1. hexagonal La2O3, Hf_La–O_i center, +2 charge state, S = 1/2, symmetry close to C1: r2SCAN on HSE06 geometries net spin on all the Hf atoms -0.01 electrons, net spin on all the La atoms -0.01 electrons, net spin on all the O atoms 1.02 electrons
2. SiH3Cl* → SiH2Cl* + H* on Si-precovered Co/Si-terminated CoSi(100) (13.7 Si/nm²), slab area 1.17 × 10⁻¹⁴ cm² per cell: optB88-vdW//rev-vdW-DF2 (remark: not checked against measurements) reaction energy (each species adsorbed separately) -0.99 eV
3. Ni (Fm-3m), (7 -1 1) surface, unreconstructed, vicinal to (100): PBEsol (remark: not checked against measurements) surface energy 2.73 J/m²
4. the reaction Si2H6* → SiH3SiH2* + H* on Ir(111) precovered with 2.5 Me-amd per nm², 1.61 nm² cell, Me-amd: N,N'-dimethylacetamidinate: RPBE//rev-vdW-DF2 (remark: it may split as it lands; the saddle is mainly another motion than the bond's breaking; further bonds break past the saddle; the reactant is unbound in this method, so this means little) activation barrier from the adsorbed reactant 0.67 eV
5. Si, C_Si–In_Si center, charge 0, spin 1/2, about Cs symmetry, nucleus: Si with 4 Si at 2.36 Å, 3.78 Å from the atom with the most spin, mean of 2 alike, the lower in isotropic coupling's size of 2 such: DD-PBE0 on HSE06 geometries (remark: the cell is far too small for this state; the isotropic part lacks core polarization) isotropic ²⁹Si hyperfine coupling a -1.58 MHz, axial ²⁹Si hyperfine coupling b (A∥ = a + 2b) -2.00 MHz
6. bare a-InGaZnO4, band of the rock of CH3 bonded to Ga (mixed with the rock of CH3 bonded to Al; 2 modes per cell) at the reacting site before the step AlMe2* → AlMe* + Me* (earlier: AlMe3 monomer dissociates at its bond to Me), computational cell 1.2 nm² in area: r2SCAN+rVV10 (remark: such values missed their lab check in r2SCAN+rVV10; one small patch, and a learned potential made the glass) harmonic wavenumber of the band's lowest mode 744 cm-1, harmonic wavenumber of the band's highest mode 757 cm-1
7. iodine-doped 2H-WS2 (P63/mmc) at a doping level of 7.7×10²⁰ atoms/cm³ (2.08% S-site substitution), layered bulk crystal, periodic neutral dopants, pristine r2SCAN+rVV10 cell, no SOC: LAK on r2SCAN+rVV10 geometries (remark: not checked against measurements; its carriers are neither clearly free nor bound) dopant scattering potential for electrons (rms matrix element times cell volume, between states 0.66 Å⁻¹ apart and 0.00 eV from the band edge) 63 eV Å³
8. amorphous In-Ga-Zn oxide (In:Ga:Zn = 5:1:3), O atom (bonded to 3 In and 1 Zn; 2.50 Å from the defect) at interstitial H (charge +1; as a hydroxyl; nearest metals In at 2.6 Å, In at 2.6 Å, In at 2.7 Å, In at 2.7 Å and In at 2.8 Å): HSE06 on r2SCAN geometries (remark: such values missed their lab check; a learned potential made the glass) quadrupole coupling C_Q of ¹⁷O -2.05 MHz
9. As-vacancy defect near the interface of pseudomorphically strained Al0.25Ga0.75As on GaAs(001), GaAs side of interface 1, depth 0.7 Å, 4 Ga first neighbours: HSE06 (remark: one site in one model; one charge is only metastable; this method missed its lab check) transition level above valence band of Al0.25Ga0.75As (+2/+1) -0.10 eV, transition level below conduction band of Al0.25Ga0.75As (+2/+1) 1.67 eV
10. bare Cu(111), O atom (bonded to C and Sn, and to Cu of the surface; one of 2 alike) of intact adsorbed Sn(OMe)4, coverage 1.14 per nm²: RPBE ΔSCF on r2SCAN+rVV10 geometries (remark: its lab check passed, but had no case like this; partly dissociated, with a bond stretched by over 18%) core-level O 1s binding energy (from the Fermi level, calibrated to one measured line) 530.47 eV
11. clean Si(001)-2x1 with its in-plane lattice constant changed by +3.0%, reaction Ge (adatom) + Si (top layer) → Ge (top layer) + Si (adatom) (an adatom's exchange into the top layer), slab model with a 2.51 nm² lateral cell: rev-vdW-DF2//r2SCAN+rVV10 (remark: not checked against measurements; a bare dimer is flat rather than buckled in some state; its electronic state is in doubt; on this stretched face a flat dimer may be lower) activation barrier (largest rise from a minimum to a saddle) 1.47 eV
12. Ti3AlC(001)/amorphous HfO2/Ti3AlC(001), O atom (bonded to 3 Hf at 1.99 to 2.04 Å; 2.5 Å from the defect's centre; 4.7 Å into the amorphous HfO2 from the electrode's outer plane) at an O vacancy (3.8 Å into the amorphous HfO2 from the electrode's outer plane) in a stack: LAK ΔSCF on r2SCAN geometries (remark: atoms' shifts narrowly missed their lab check; one small model of the interface; the stack's own moments are left out; the oxide's binding energies are probably too high) core-level O 1s binding energy (from the Fermi level, calibrated to one measured line) 531.13 eV
13. wet-etch step in which aqueous OH⁻ with N(CH3)4⁺ cleaves the Ge-Ge bond of Ge(OH)3-GeH3 (cluster model of Ge), 3 extra explicit H2O, [preassociated etchant] = 1 M, associative mechanism: ωB97M-V/SMD//B3LYP-D4 (remark: this method missed its lab check) Gibbs energy of the reactant complex relative to the separated reactants (25 °C) 6.5 kJ/mol, Gibbs energy of the first transition state relative to the separated reactants (Ge-O forms, 25 °C) 29.4 kJ/mol, Gibbs energy of the first intermediate relative to the separated reactants (adduct, 25 °C) 9.3 kJ/mol, Gibbs energy of the second transition state relative to the separated reactants (Ge-Ge breaks, 25 °C) 52.0 kJ/mol, Gibbs energy of the second intermediate relative to the separated reactants (with the bond broken and a new group on the center, 25 °C) 48.0 kJ/mol, Gibbs energy of the third transition state relative to the separated reactants (H transfer, 25 °C) 69.2 kJ/mol
14. clean GaN(000-1)-2×2 with Ga adatoms, neutral Y atom on Ga's site, 1.05 nm² cell: r2SCAN+rVV10 (remark: this method missed its lab check) segregation energy from the sixth atomic layer to an adatom's place (negative if favourable) -2.75 eV, segregation energy from the sixth atomic layer to the second atomic layer (negative if favourable) -2.31 eV, segregation energy from the sixth atomic layer to the fourth atomic layer (negative if favourable) -0.10 eV
15. the gas-phase protolysis SiH2Cl2 + CH3SH → SiHCl2SCH3 + H2: PBE0-D3(BJ)//ωB97X-D3(BJ) (remark: the same calculation in ωB97M-V missed its lab check on activation energies) activation enthalpy at 298 K (from separated reactants, singlet path) 149.9 kJ/mol
16. Au (Fm-3m), Ca in solid solution: r2SCAN (remark: this method missed its lab check on differences between solutes) equilibrium activation energy of diffusion by vacancies, from its most stable site 0.76 eV